Simulation summary

Pt<sub>3</sub>Pd intermetallic in I4/mmm, no. 139; EAM (force field); volume 15 Å³/atom